[rev-vdW-DF2] IrRuGe (P-62m): ΔE_f = 0.2 eV per atom
[r2SCAN meta-GGA] LaLuS2 (R-3m): ΔE_f = -2.3 eV per atom
[DFT-LDA] MnAu2Ga (Fm-3m) (remark: doubtful: it includes the strain energy of another functional's geometry): ΔE_f = 0.1 eV per atom
[r2SCAN meta-GGA] Rb2CaThSe4 (P2/m): ΔE_f = -2.0 eV per atom
[DFT (PBEsol)] Li4ZrS4 (I-42m): ΔE_f = -1.3 eV per atom
[r2SCAN meta-GGA] Mg4ZnCdS6 (C2/m): ΔE_f = -1.3 eV per atom
[rev-vdW-DF2] MgTaRh2 (I4/mmm): ΔE_f = -0.6 eV per atom
[vdW-DF-cx] TiSiC2 (P63mc) (remark: doubtful: it includes the strain energy of another functional's geometry): ΔE_f = -0.1 eV per atom
[PET-OMat-S (machine-learned potential)] AgCuPbSiTe4 (I-4): ΔE_f = -0.1 eV per atom
[PET-OMat-S (machine-learned potential)] YCo2Zn (R3m): ΔE_f = -0.2 eV per atom
[DFT-LDA] Zr2ZnIn (Cmmm): ΔE_f = -0.3 eV per atom
[GAM] Hf2Ru (P4/mmm): ΔE_f = -0.5 eV per atom
[optB88-vdW] CrCu3Te2Se2 (Cmm2) (remark: doubtful: it includes the strain energy of another functional's geometry): ΔE_f = -0.2 eV per atom
[vdW-DF3-opt2] CdTl4Sb4Se (R3m) (remark: doubtful: it includes the strain energy of another functional's geometry): ΔE_f = 0.1 eV per atom
[HSE06 hybrid DFT] CsLiSeO4 (F-43m): ΔE_f = -1.5 eV per atom
[DFT-LDA] VPt2Se4Te2 (C2/m) (remark: doubtful: it includes the strain energy of another functional's geometry): ΔE_f = -0.3 eV per atom